Co3Ag3Cu2 in #160, Mn(Cu) defect (next to 6 Co and 6 Cu), 12.5% Mn / DFT-PBEsol / average DOS within approximately ±0.4 eV of the Fermi level 0.730 states/eV per atom / spin polarization P close to the Fermi level -50.15 % / net spin magnetic moment per cell 23.09 μ_B / maximum site-projected spin moment 3.094 μ_B
Pd5Cu3 in #65 / DFT-r2SCAN / average DOS within approximately ±0.4 eV of the Fermi level 0.842 states/eV per atom